First-principles data

According to r2SCAN+rVV10, ordered KBa<sub>0.5</sub>Ca<sub>0.5</sub>Cl<sub>3</sub> in No. 14 has a density of states effective mass for electrons of 0.44 m_e, a N<sub>c</sub> at 300 K of 7.3e+18 cm⁻³, an E<sub>CB2</sub> − E<sub>CB1</sub> of 0.42 eV, a m<sub>h</sub> of 5.6 m_e, a valence-band density-of-states effective mass of 7.8 m_e and a VB effective density of states at 300 K of 5.5e+20 cm⁻³.
At the r2SCAN+rVV10 level, Cs<sub>2</sub>HgF in No. 12 shows a C<sub>abs</sub>/V of a small sphere in water (400–700 nm) of 12 μm²/μm³ and a C<sub>abs</sub>/V of a small sphere in water (700–1350 nm) of 22 μm²/μm³.
According to DFT-r2SCAN, Mg<sub>4</sub>Ni<sub>2</sub>Sn<sub>5</sub> in No. 10 has a Fermi-level density of states g(E<sub>F</sub>) in the presence of SOC of 0.34 per eV per atom.
At the DFT-r2SCAN level, Sc<sub>5</sub>Ag<sub>3</sub> in No. 123 shows a magnetic moment per atom of 0.0 Bohr magnetons per atom.
According to r2SCAN+rVV10 shifted to the HSE06 gap, BaCeAuSe<sub>3</sub> in No. 63 has a refractive index in the long-wavelength limit of 2.51, an optical dielectric constant of 6.30, a refractive index at a wavelength of 589 nm of 2.66, a static electronic birefringence of 0.054, a birefringence at a wavelength of 589 nm of 0.069 and a photon energy hν at the 1 per micron onset of direct absorption of 2.50 eV.
According to DFT-r2SCAN, EuUO<sub>4</sub> in No. 166 has a formation enthalpy of -3.6 eV per atom.
According to DFT-r2SCAN, Mg<sub>2</sub>AuGa<sub>3</sub> in No. 25 has an electron occupation of the 5d subshell per gold atom of 9.7, a band center ε_5d − E<sub>F</sub> of occupied Au states of -5.49 eV, an electron occupation of the 4s subshell per gallium atom of 1.3, a band center ε_4s − E<sub>F</sub> of occupied Ga states of -6.80 eV, an electron occupation of the 4p subshell per gallium atom of 2.7 and a band center ε_4p − E<sub>F</sub> of occupied Ga states of -3.65 eV.
At the DFT-r2SCAN level, Pd<sub>21</sub>Sn<sub>2</sub>P<sub>6</sub> in No. 225 shows a ⟨q<sub>Bader</sub>⟩(Pd) of -0.08 e, a ⟨q<sub>Bader</sub>⟩(Sn) of 0.76 e and a ⟨q<sub>Bader</sub>⟩(P) of 0.02 e.
According to DFT-r2SCAN, Y<sub>6</sub>SiAs<sub>2</sub>S<sub>3</sub> in No. 12 has a ħω_p of 4.21 eV, an rms band velocity at the Fermi level of 7.89 ×10⁵ m/s, a ρ<sub>0</sub> × λ of 22.5 ×10⁻¹⁶ Ω m², a lowest Drude plasma frequency of 4.15 eV, a max. plasma freq. of 4.25 eV and a figure of merit ρλ along the optimal transport axis of 21.4 ×10⁻¹⁶ Ω m².
According to r2SCAN+U, Cu<sub>3</sub>Ni<sub>4</sub>ZrO<sub>12</sub> in No. 204 has an electron occupation of the 2p subshell per oxygen atom of 5.0 and a band center ε_2p − E<sub>F</sub> of occupied O states of -3.94 eV.
According to r2SCAN+rVV10 shifted to the HSE06 gap, CsK<sub>2</sub>Au<sub>3</sub>Bi<sub>2</sub> in No. 166 has a refractive index in the long-wavelength limit of 3.34, an optical dielectric constant of 11.2, a refractive index at a wavelength of 589 nm of 4.33, a static electronic birefringence of 0.200, a birefringence at a wavelength of 589 nm of 0.422 and a photon energy hν at the 1 per micron onset of direct absorption of 1.41 eV.
According to DFT-r2SCAN, Mg2Au8Sn in Immm has an imaginary part of the dielectric constant due to interband transitions at 0.5 eV of 119, an imaginary part of the dielectric constant due to interband transitions at 0.75 eV of 76, an imaginary part of the dielectric constant due to interband transitions at 1 eV of 41, an imaginary part of the dielectric constant due to interband transitions at 1.25 eV of 34, an imaginary part of the dielectric constant due to interband transitions at 1.5 eV of 25 and an imaginary part of the dielectric constant due to interband transitions at 2 eV of 18.
At the r2SCAN+U level, Sr<sub>7</sub>CaMnFe<sub>7</sub>O<sub>24</sub> in No. 160 shows a N(E<sub>F</sub>) of 0.12 per eV per atom.
At the r2SCAN+rVV10 level, GdSCl in No. 14 shows a DOS-weighted average of E − E<sub>VBM</sub> over occupied Cl 3p states of -3.13 eV.
At the DFT-r2SCAN level, MnPd4Te in C2/m shows an electron occupation of the 3d subshell per manganese atom of 5.4, a band center ε_3d − E<sub>F</sub> of occupied Mn states of -3.38 eV, an electron occupation of the 4d subshell per palladium atom of 9.4, a band center ε_4d − E<sub>F</sub> of occupied Pd states of -2.85 eV, an electron occupation of the 5s subshell per tellurium atom of 1.7 and a band center ε_5s − E<sub>F</sub> of occupied Te states of -12.69 eV.
According to DFT-HSE06, Fr<sub>2</sub>NaCoF<sub>6</sub> in No. 12 has a computed E<sub>g</sub>^dir of 3.97 eV and a computed band gap with SOC of 3.89 eV.